First-principles data

Q: What does GGA-PBE give for InGaAlP₃ in P3m1, No. 156 (shear strain of +4.5% between the [0001] and [11-20] directions) (remark: doubtful)?
A: The relative permittivity ε_r (electronic contribution, averaged over directions) is 10.14 and the static refractive index n(0) averaged over directions is 3.184.